{"formula": "a-InGaZnO (In:Ga:Zn = 5:1:3)", "case": "In atom (bonded to 6 O at 2.09 to 2.24 Å), no defects, quench #3", "xc": "r2SCAN with semicore states", "remark": "such values missed their lab check, which had only other elements; a learned potential made the glass", "quadrupole coupling C_Q of ¹¹⁵In [MHz]": 160}
{"formula": "a-InZnO (In:Zn = 5:1)", "case": "In atom (with a share of the trapped electrons; neighbours O at 2.13, 2.28 and 2.31 Å; nearest metal In at 3.19 Å; 3.54 Å from the defect) at interstitial H (charge -1; as a hydroxyl; nearest metals Zn at 2.4 Å, Zn at 2.5 Å, In at 2.7 Å, In at 2.7 Å and In at 3.5 Å)", "xc": "r2SCAN", "remark": "such values missed their lab check, which had only other elements; a learned potential made the glass; it may ionize in a larger cell; metals trap two of the electrons, and in HSE06 such forms are almost never as stable as charge +1; includes a lasting rearrangement of the glass", "quadrupole coupling C_Q of ¹¹⁵In [MHz]": -297, "field-gradient asymmetry η": 0.44}
{"formula": "amorphous InGaZnO4", "case": "In atom (bonded to 5 O; 2.95 Å from the defect) at an O vacancy holding two H (charge 0; as one H on metal and a hydroxyl; the missing O was bonded to 3 In; nearest metals In at 2.0 Å, In at 2.1 Å, In at 2.3 Å, Zn at 3.0 Å and Zn at 3.2 Å)", "xc": "LAK on r2SCAN geometries", "remark": "such values missed their lab check, which had only other elements; a learned potential made the glass; it may ionize in a larger cell; includes a lasting rearrangement of the glass", "quadrupole coupling C_Q of ¹¹⁵In [MHz]": -260}
{"formula": "a-InGaZnO (In:Ga:Zn = 2:1:1)", "case": "In atom (bonded to 4 O; to 5 O without the defect; 2.68 Å from the defect) at an O vacancy (charge 0; the missing O was bonded to 4 In; nearest metals In at 1.7 Å, In at 1.9 Å, In at 2.4 Å, In at 2.7 Å and In at 3.6 Å)", "xc": "LAK on r2SCAN geometries", "remark": "such values missed their lab check, which had only other elements; a learned potential made the glass", "quadrupole coupling C_Q of ¹¹⁵In [MHz]": -241}
{"formula": "a-InGaZnO (In:Ga:Zn = 3:1:2)", "case": "In atom (bonded to 5 O at 2.14 to 2.24 Å), no defects, quench #1", "xc": "LAK on r2SCAN geometries", "remark": "such values missed their lab check, which had only other elements; a learned potential made the glass", "quadrupole coupling C_Q of ¹¹⁵In [MHz]": 218}
{"formula": "a-InZnO (In:Zn = 1:5)", "case": "In atom (bonded to 5 O; 3.43 Å from the defect) at an O vacancy (charge +2; the missing O was bonded to 4 Zn; nearest metals Zn at 1.9 Å, Zn at 2.0 Å, Zn at 2.1 Å, Zn at 2.5 Å and Zn at 2.9 Å)", "xc": "HSE06 on r2SCAN geometries", "remark": "such values missed their lab check, which had only other elements; a learned potential made the glass", "quadrupole coupling C_Q of ¹¹⁵In [MHz]": 204}
{"formula": "a-InGaZnO (In:Ga:Zn = 2:2:1)", "case": "In atom (bonded to 5 O and 1 H; to 5 O without the defect; 2.04 Å from the defect) at interstitial H (charge -1; as H on metal; nearest metals Ga at 1.8 Å, Zn at 1.9 Å, In at 2.0 Å, Ga at 3.3 Å and Zn at 3.7 Å)", "xc": "LAK on r2SCAN geometries", "remark": "such values missed their lab check, which had only other elements; a learned potential made the glass; usually not the lowest form at this charge; the sign means little, as η is near 1", "quadrupole coupling C_Q of ¹¹⁵In [MHz]": 200}
{"formula": "a-InGaZnO (In:Ga:Zn = 4:2:3)", "case": "In atom (bonded to 5 O at 2.06 to 2.25 Å), no defects, quench #6", "xc": "r2SCAN with semicore states", "remark": "such values missed their lab check, which had only other elements; a learned potential made the glass", "quadrupole coupling C_Q of ¹¹⁵In [MHz]": 164}
{"formula": "a-InGaZnO (In:Ga:Zn = 5:1:6)", "case": "In atom (bonded to 5 O at 2.09 to 2.54 Å), no defects, quench #1", "xc": "LAK on r2SCAN geometries", "remark": "such values missed their lab check, which had only other elements; a learned potential made the glass", "quadrupole coupling C_Q of ¹¹⁵In [MHz]": 275}
{"formula": "In2O3 with an amorphous structure", "case": "In atom (bonded to 6 O; 3.94 Å from the defect) at an O vacancy holding one H (charge -1; as H on metal; the missing O was bonded to 3 In; nearest metals In at 2.1 Å, In at 2.4 Å, In at 2.5 Å, In at 3.2 Å and In at 3.6 Å)", "xc": "r2SCAN", "remark": "such values missed their lab check, which had only other elements; a learned potential made the glass; it may ionize in a larger cell; metals trap two of the electrons, and in HSE06 such forms are almost never as stable as charge +1; includes a lasting rearrangement of the glass; the sign means little, as η is near 1", "quadrupole coupling C_Q of ¹¹⁵In [MHz]": -161, "field-gradient asymmetry η": 0.91}
{"formula": "a-InZnO (In:Zn = 1:1)", "case": "In atom (bonded to 5 O at 2.09 to 2.22 Å), no defects, quench #1", "xc": "r2SCAN with semicore states", "remark": "such values missed their lab check, which had only other elements; a learned potential made the glass; the sign means little, as η is near 1", "quadrupole coupling C_Q of ¹¹⁵In [MHz]": 205}
{"formula": "amorphous In-Ga oxide (In:Ga = 1:1)", "case": "In atom (bonded to 6 O; 3.61 Å from the defect) at interstitial H (charge -1; as H on metal; nearest metals In at 1.9 Å, In at 2.3 Å, In at 2.7 Å, In at 3.2 Å and Ga at 3.4 Å)", "xc": "r2SCAN", "remark": "such values missed their lab check, which had only other elements; a learned potential made the glass; usually not the lowest form at this charge", "quadrupole coupling C_Q of ¹¹⁵In [MHz]": 168, "field-gradient asymmetry η": 0.67}
{"formula": "a-InGaZnO (In:Ga:Zn = 2:1:3)", "case": "In atom (bonded to 5 O at 2.03 to 2.19 Å), no defects, quench #2", "xc": "r2SCAN", "remark": "such values missed their lab check, which had only other elements; a learned potential made the glass", "quadrupole coupling C_Q of ¹¹⁵In [MHz]": -327, "field-gradient asymmetry η": 0.72}
{"formula": "amorphous In-Ga-Zn oxide (In:Ga:Zn = 3:1:1)", "case": "In atom (bonded to 6 O; 3.09 Å from the defect) at an O vacancy holding two H (charge +2; as one H on metal and a hydroxyl; the missing O was bonded to 3 In; nearest metals In at 1.8 Å, In at 2.5 Å, In at 2.7 Å, Zn at 3.3 Å and In at 3.5 Å)", "xc": "r2SCAN", "remark": "such values missed their lab check, which had only other elements; a learned potential made the glass", "quadrupole coupling C_Q of ¹¹⁵In [MHz]": 263, "field-gradient asymmetry η": 0.55}
{"formula": "a-InGaO (In:Ga = 3:1)", "case": "In atom (bonded to 6 O at 2.14 to 2.25 Å), no defects, quench #1", "xc": "r2SCAN with semicore states", "remark": "such values missed their lab check, which had only other elements; a learned potential made the glass", "quadrupole coupling C_Q of ¹¹⁵In [MHz]": 185}
{"formula": "a-InGaZnO (In:Ga:Zn = 1:2:1)", "case": "In atom (bonded to 5 O at 2.05 to 2.15 Å), no defects, quench #1", "xc": "LAK on r2SCAN geometries", "remark": "such values missed their lab check, which had only other elements; a learned potential made the glass", "quadrupole coupling C_Q of ¹¹⁵In [MHz]": 74}